First-principles data

crystal	symmetry	system	functional	theoretical band gap [eV]
MgScHfFe (110)	P4mm, tetragonal	4.3 Å film	HSE06	0.00
α-TeVO4 (001)	-	18.1 Å film	r²SCAN+rVV10	0.78
Ca2GeP2 (100)	Cmc21, orthorhombic	7.6 Å film	HSE06	0.99
Ru3PtAl4 (11-20)	R-3m, rhombohedral	4.2 Å film	HSE06	0.00
TiPtAu	I4mm	(110) surface, 7.1 Å film	PBEsol	0.00
ordered InTe0.5Se0.5	P63mc, hexagonal	-	HSE06+D3	0.95
Ti2GeO6	P42/mnm	(001) surface, 17.6 Å film	HSE06	3.02
HfNi2B2 (100)	I4/mmm, tetragonal	10.2 Å film	vdW-DF3-opt1	0.00